DFT results

DFT-r2SCAN predicts that Ga4Al2PBi2Sb3 (P1, #1) has a mean interatomic distance between bismuth and its 4 nearest neighbouring atoms of 2.728 Å.